Calculated properties

BCd2LaRu2 (No. 123) (+3% equibiaxial strain in (001)) was studied in optB88-vdW, where its volume equals 20 Å³/atom. Within PBE+U, Ba3LaCrO6 (R-3c) is found to have a volume of 17 Å³/atom. Within PET-MAD-S 1.6 (machine-learned potential), Mo4P6TaW (No. 25) (-1.6% equibiaxial strain in (010)) is found to have a volume of 14 Å³/atom. CuPt-ordered In0.5Ga0.5Sb was studied in PBE, where its volume equals 33 Å³/atom.